DFT results

We ran r²SCAN+U with independent particles and HSE06's gap, at long wavelengths on Mo2FeKO8 in P-3m1 (gap: HSE06, wavelength: 589, thickness: 500) and found that its long-wave refractive index by independent particles is 1.93 and its long-wave birefringence by independent particles is 0.019.